We ran HSE06 on B on Mg's site next to B on Mg's site in MgO (Fm-3m) (charge -1, spin 1/2, about C2v symmetry, nucleus: Mg with 6 O at 2.03 to 2.18 Å, 2.67 Å from the atom with the most spin, mean of 4 alike) and found that its e²qQ/h for ²⁵Mg is 5.73 MHz, its η_EFG is 0.05 and its spin-up minus spin-down electron count in the atom's Voronoi cell is 0.003 electrons. We ran PBEsol on HSE06 geometries on a Zr–Mg defect pair (Zr_Hf–Mg_Hf) in monoclinic hafnium oxide (charge -1, spin 1/2, about C1 symmetry, nucleus: Mg with 6 O at 2.02 to 2.24 Å, part of the defect, 2.17 Å from the atom with the most spin) (remark: this charge is never the stable one) and found that its e²qQ/h for ²⁵Mg is 3.75 MHz and its spin-up minus spin-down electron count in the atom's Voronoi cell is -0.003 electrons. We ran DD-PBE0 on HSE06 geometries on Al on In's site next to Mg on In's site in bixbyite In2O3 (Ia-3) (charge 0, spin 1/2, on the In site with 6 O at a mean 2.18 Å and the In site with 6 O at a mean 2.19 Å, about C1 symmetry, nucleus: Mg with 5 O at 2.01 to 2.28 Å, part of the defect, 2.6 Å from the atom with the most spin) (remark: a lower, rearranged state exists) and found that its e²qQ/h for ²⁵Mg is -8.35 MHz and its spin-up minus spin-down electron count in the atom's Voronoi cell is -0.004 electrons. When a Mg–Al defect pair (Mg_Si–Al_Si) in 4H-silicon carbide (4H polytype, charge 0, spin 3/2, on the hexagonal site of Si and the quasi-cubic site of Si, about Cs symmetry, nucleus: Mg with 4 C at 2.10 to 2.13 Å, part of the defect, 2.1 Å from the atom with the most spin) is calculated with HSE06, the e²qQ/h for ²⁵Mg is 2.05 MHz, the η_EFG is 0.50, the spin-up minus spin-down electron count in the atom's Voronoi cell is 0.159 electrons, the local s-channel spin population (PAW-sphere projection) is -0.011 electrons, the local p-channel spin population (PAW-sphere projection) is 0.060 electrons and the Nd↑ − Nd↓ in the atom's PAW sphere is 0.021 electrons.